Cu₃AsS₂Se₂ (Fmm2, #42), tin replacing arsenic (SnAs), substitution level 1/4; r2SCAN+D3(BJ); substitution energy -1.23 eV
LaNiAl (P21/c), Si substituting for Al, 1 in 8; MS-B86bl (remark: doubtful: it includes the strain energy of another functional's geometry); substitution energy -0.54 eV
AlGa₄Pt₃La₂ (P-4m2, #115), hafnium replacing lanthanum (HfLa), substitution level 1/8; optPBE-vdW (remark: doubtful: it includes the strain energy of another functional's geometry); substitution energy 2.03 eV
γ-Mg₂GeO₄, strontium replacing magnesium (SrMg), substitution level 1/8; MACE-MPA-0 (machine-learned potential); substitution energy 1.89 eV
PtNbSi (Pnma, #62), iron replacing platinum (FePt), substitution level 1/8; PET-OMat-S (machine-learned potential); substitution energy 0.60 eV
NiPtFe₃Mn₃ (P4mm, #99), chromium replacing manganese (CrMn) (next to 4 Fe, 4 Mn and 4 Ni), substitution level 1/12; MACE-MPA-0 (machine-learned potential); substitution energy 0.05 eV
Cu₂LaGeSi (I4mm, #107), bismuth replacing silicon (BiSi), substitution level 1/5; GGA-PBEsol; substitution energy 0.88 eV
Ga₂CuInO₄ (P-1, #2), nitrogen replacing oxygen (NO) (site 2 of 4), substitution level 1/16; GGA-PBEsol (remark: doubtful: it relaxed to a cell whose proportions differ from the given one's by over 8%); substitution energy 3.33 eV
AlIn₃Cd₂O₈ (R-3m, #166), lead replacing indium (PbIn), substitution level 1/6; GGA-PBEsol; substitution energy 2.32 eV
BaSc2S3 (P-3m1), Ta substituting for Sc, 1 in 8; MS-PBEl; substitution energy 3.61 eV
Ni₂Pd₂GeSi (P4mm, #99), gold replacing nickel (AuNi), substitution level 1/8; LDA (remark: doubtful: it includes the strain energy of another functional's geometry); substitution energy 1.87 eV
Sn₂Co (I4/mcm, #140), aluminum replacing cobalt (AlCo), substitution level 1/8; r²SCAN; substitution energy 0.44 eV
La₃GeS₂ (P-3m1, #164), bismuth replacing germanium (BiGe), substitution level 1/4; PET-OMat-S (machine-learned potential); substitution energy -0.01 eV
CdPb₅S₃Se₃ (Pmm2, #25), chlorine replacing sulfur (ClS) (site 1 of 3), substitution level 1/6; r2SCAN+SOC (remark: doubtful: it includes the strain energy of another functional's geometry); substitution energy -0.38 eV
LT-PtTiGe, rhodium replacing titanium (RhTi), substitution level 1/8; GGA-PBEsol; substitution energy 3.83 eV
TiVFeCo (F-43m), Nb substituting for Ti, 1 in 8; GGA-PBEsol; substitution energy 0.90 eV